hybrid DFT (HSE06) gives MgHg2Se3 in Imm2, No. 44 a formation enthalpy of -0.67 eV atom⁻¹.
r²SCAN+D3(BJ) gives Ta2CSeTe in P3m1, No. 156 an a of 3.363 Å and a lattice parameter c of 9.331 Å.
PBEsol+DMFT gives the neutral Li interstitial in TiHf2NbO8 in Cmmm, No. 65 (24 atoms per supercell) a maximum dynamically screened moment of a d shell in the paramagnetic state of 0.831 Bohr magnetons and a largest instantaneous d-shell magnetic moment of 1.377 Bohr magnetons.
DFT-LDA predicts that the (11-20) surface of InAl3PAs3 in P3m1 (4.0 Å film) (remark: doubtful: it includes the strain energy of another functional's geometry) has a surface formation energy of 0.67 J m⁻².
SG4 gives Rb2TeSe2 in Cmc21 a V/N of 33.4 Å^3/atom.
DFT (r2SCAN) predicts that the (10-10) surface of WMoC in P-3m1 (5.3 Å film) has a surface formation energy of 3.06 J m⁻².
r²SCAN+SOC gives a neutral Zn monovacancy in TaPd9Zn2 in P4/mmm, No. 123 (48 atoms per supercell) a DOS within ~0.4 eV of EF of 0.721 states/eV per atom.
DFT (r2SCAN) gives the (110) face of Mg4Ag5Zn in P4/mmm, No. 123 (slab thickness = 9.2 Å) an electron work function of 4.14 eV.
DFT (r2SCAN) gives TaWMo3N5 in P3m1, No. 156 a DOS within ~0.4 eV of EF of 0.490 states/eV per atom.
DFT (r2SCAN) predicts that a neutral Li interstitial in BaScIrO6 in P312 (27-atom cell) has a maximum site-projected spin moment of 1.077 Bohr magnetons.
DFT (PBEsol) predicts that UBiTe in P4/nmm, No. 129 has a DOS within ~0.2 eV of EF of 2.590 states/eV per atom, a spin polarisation near the Fermi level of 85.85 % and a maximum site-projected spin moment of 2.394 Bohr magnetons.
DFT (PBEsol) predicts that NiAl12 in Im-3, No. 204 has a calculated band gap of 0.00 eV.
DFT (r2SCAN) predicts that Eu5Pd2 in C2/c, No. 15 has a V/N of 31.7 Å^3/atom.
PET-OMAD-S (machine-learned potential) predicts that Cd3Zn3S2Te3Se in Pm has a V/N of 26.7 Å^3/atom.
MACE-MPA-0+D3(BJ) (machine-learned potential) gives Sr2PbSnO6 in P2_1/c, No. 14 a Hill-averaged shear modulus GH of 61.97 GPa, an E_VRH of 160.6 GPa, a Poisson's ratio νH in the Hill approximation of 0.296, an aggregate compressional wave velocity VP of 5.542 km s⁻¹, an aggregate shear-wave velocity VS of 2.984 km s⁻¹ and a Debye temperature (elastic) of 409.1 K.
r²SCAN+rVV10 gives a substitutional Ge impurity at the P site (site 2 of 2) in GaAl5P3Sb3 in Pmm2, No. 25 (site fraction 1/6) a calculated max. energy gap near EF of 0.357 eV and a calculated electronic gap between occupied and empty levels of 0.000 eV.
DFT (PBEsol) gives Ba4HfO6 in R-3c, No. 167 a calculated max. energy gap near EF of 3.133 eV and a calculated electronic gap between occupied and empty levels of 3.133 eV.
mTASK predicts that Ca substituting for Ga in Ga2S2Te in I41md (25% Ca) has a net magnetic moment of the simulation cell (spin only) of 1 Bohr magnetons and a maximum site-projected spin moment of 0.326 Bohr magnetons.
hybrid DFT (HSE06) predicts that a substitutional Ge impurity at the Al site (next to 8 Al and 4 V) in TaVAl6 in P4/mmm, No. 123 (x_Ge = 8.33%) has a DOS within ~0.4 eV of EF of 0.203 states/eV per atom.
optPBE-vdW gives a (0001) film of Fe7Ni2 (about 7 Å thick ({111} on the underlying cubic axes), with Ru for the outermost Fe) a DOS within ~0.2 eV of EF of 1.843 states/eV per atom, a spin polarisation near the Fermi level of -3.05 % and a maximum site-projected spin moment of 2.588 Bohr magnetons.
DFT (PBEsol) predicts that neutral Co on the Sc site in ScCoNiGa in F-43m, No. 216 (32 atoms per supercell) has a DOS within ~0.4 eV of EF of 0.749 states/eV per atom, a spin polarisation near the Fermi level of -11.70 %, a net magnetic moment of the simulation cell (spin only) of 5.691 Bohr magnetons and a maximum site-projected spin moment of 1.373 Bohr magnetons.
r²SCAN+rVV10 gives a substitutional Ru impurity at the Ga site (site 2 of 3) in In5Ga3P4As4 in Cm, No. 8 (site fraction 1/6) (remark: doubtful) a net magnetic moment of the simulation cell (spin only) of 1 Bohr magnetons and a maximum site-projected spin moment of 0.520 Bohr magnetons.
SG4 predicts that the neutral N interstitial in Sc2Cu2Bi in P4/mbm, No. 127 (30 atoms per supercell) has a DOS within ~0.4 eV of EF of 0.532 states/eV per atom.
DFT (PBEsol) predicts that the (100) surface of BaMgAg in I4/mmm (4.7 Å film) has a surface formation energy of 0.55 J m⁻².
DFT (PBEsol) gives a substitutional Zn impurity at the Tl site in Tl2Fe3S4 in Ibam, No. 72 (x_Zn = 25%) a DOS within ~0.4 eV of EF of 0.660 states/eV per atom, a spin polarisation near the Fermi level of 3.51 %, a net magnetic moment of the simulation cell (spin only) of 3.328 Bohr magnetons and a maximum site-projected spin moment of 1.321 Bohr magnetons.
DFT (PBEsol) predicts that a substitutional W impurity at the Nb site in VNb2TaC4 in P4/mmm, No. 123 (site fraction 1/8) (remark: doubtful: the cells may differ in a second way, such as a distortion that only some of them made, so their differences needn't come from the stated change) has a DOS within ~0.4 eV of EF of 0.444 states/eV per atom.
DFT-LDA predicts that VCr8 in I4/mmm has a DOS within ~0.2 eV of EF of 0.599 states/eV per atom.
PET-OMat-S (machine-learned potential) predicts that an ultrathin sheet of SnGeTe2 in R3m, No. 160 (1-layer-thick film) (remark: doubtful: it includes the strain energy of another functional's geometry) has a formation enthalpy of -0.11 eV atom⁻¹.
hybrid DFT (HSE06) gives a substitutional Be impurity at the Si site in B20 nickel monosilicide (site fraction 1/16) (remark: doubtful: it includes the strain energy of another functional's geometry) a substitution energy of -1.31 eV.
hybrid DFT (HSE06) predicts that Ag2HfS2Se in C2/m, No. 12 has a calculated band gap of 1.94 eV.
hybrid DFT (HSE06) gives a sheet of TaWS3Se a DOS within ~0.4 eV of EF of 0.267 states/eV per atom.
DFT (PBEsol) predicts that a thin film exposing the (110) face of Ti5In4 (thickness ≈ 7 Å, Pb substituted for the outermost In) has a mean distance to the closest neighbouring atom of 2.858 Å, a thickness t measured between outermost atomic centres of 5.671 Å and a shortest interatomic distance between a substituted site and the remainder of the film of 2.971 Å.